First-principles data

With r²SCAN, we obtain for the Ir-N pair (Ir on Cu's site and interstitial N) in Cu in Fm-3m (108-site supercell, 3.16 Å apart, sharing 3 host neighbours, N beside 6 Cu) a change in relaxation volume upon pair formation of -0.5 Å3, a maximum displacement d_max of the host atoms of 0.14 angstrom, a Bader charge on Ir of -0.67 e, a nearest Ir–Cu separation of 2.53 angstrom, an offset Δr(Ir) from the lattice site of 0.06 angstrom and a Bader charge on N of -1.18 e.
Calculations on the F-O complex (off-center substitutional F at the Ru site, interstitial O) in AlRu in Pm-3m (CsCl type structure, 108-site supercell, 5.41 Å apart, sharing no host neighbours, F beside 2 Al, O beside 2 Al and 1 Ru) with r²SCAN yield a change in relaxation volume upon pair formation of -0.2 Å3, a maximum displacement d_max of the host atoms of 0.31 angstrom, a Bader charge on F of -0.93 e, a nearest F–Al separation of 1.96 angstrom, an offset Δr(F) from the lattice site of 0.94 angstrom and a Bader charge on O of -1.42 e.